Computed values

Q: What does optB88-vdW//rev-vdW-DF2 give for H₂ on the (321) surface of molybdenum precovered with 7.2 bromine atoms per nm² (cell cross-section 1.11 nm^2) (remark: the same calculation in rev-vdW-DF2 missed its lab check on clean surfaces)?
A: The adsorption energy (negative values indicate binding) is -0.18 eV.

Q: What does optB88-vdW//rev-vdW-DF2 give for Al(CH3)2Cl adsorbed on Al-terminated γ-TiAl(110) precovered with 8.8 CH3 per nm² (cell cross-section 1.37 nm^2) (remark: the same calculation in rev-vdW-DF2 missed its lab check on clean surfaces; the surface itself rearranges; the layer rearranges into a lower form than its reference; an adsorbed state may be short-lived; the layer has a lower arrangement that the search missed; the search may have missed a lower arrangement of the layer; may include a further rebuilding of the surface; the layer is metastable)?
A: The adsorption energy (negative values indicate binding) is -0.35 eV.

Task: estimate the optB88-vdW//rev-vdW-DF2 result for adsorbed O₂ on tetragonal WSi₂(112) (Si termination, 12.9 O/nm² preadsorbed) (cell cross-section 1.24 nm^2) (remark: the same calculation in rev-vdW-DF2 missed its lab check on clean surfaces; the surface itself rearranges; the layer rearranges into a higher form than its reference, and a lower one may exist; it may split as it lands; may include a further rebuilding of the surface).
Answer: adsorption energy (negative values indicate binding) -2.81 eV

Q: What does ωB97M-V//r²SCAN+rVV10 give for SiH(NMe2)3 adsorbed on fluorinated bixbyite Y2O3(111), with 3.1 bridging F per nm² (associative (non-dissociative) adsorption at 0.52 nm⁻²) (remark: not checked against measurements)?
A: The E_ads (negative for stable adsorption) is -1.48 eV.

Task: estimate the optB88-vdW//rev-vdW-DF2 result for Pt(CH₂CHCH₂)₂ adsorbed on Si-terminated PtSi(011) (b < a < c) precovered with 5.7 Cl nm⁻² (cell cross-section 1.58 nm^2) (remark: the same calculation in rev-vdW-DF2 missed its lab check on clean surfaces).
Answer: adsorption energy (negative values indicate binding) -0.76 eV and shift in adsorption energy vs. the clean surface (positive if weaker) 3.18 eV

Task: estimate the r²SCAN+rVV10//rev-vdW-DF2 result for AlH(CH₃)₂/Al₃Sc(111) (Al/Sc termination, acac precoverage 2.5 × 10¹⁴ cm⁻²) (2.03 nm² cell, acac: acetylacetonate) (remark: the same calculation in rev-vdW-DF2 missed its lab check on clean surfaces).
Answer: adsorption energy (negative values indicate binding) -1.27 eV

Task: estimate the optB88-vdW//rev-vdW-DF2 result for Ti(N(CH3)2)2Cl2 adsorbed on Al-terminated Al3Ti(110) precovered with 17.1 H per nm² (1.4 nm² cell) (remark: the same calculation in rev-vdW-DF2 missed its lab check on clean surfaces; the layer rearranges into a higher form than its reference, and a lower one may exist; the search may have missed a lower arrangement of the layer).
Answer: adsorption energy (negative values indicate binding) -1.53 eV and shift in adsorption energy vs. the clean surface (positive if weaker) 0.71 eV

Task: estimate the r²SCAN+rVV10 result for SiMe2(NMe2)2 adsorbed on aminated monoclinic HfO2(001), with 3.8 bridging NH2 and 3.8 bridging OH per nm² (coverage 0.95 per nm², intact) (remark: not checked against measurements; the surface is metastable, as it has a lower form).
Answer: E_ads (negative for stable adsorption) -0.82 eV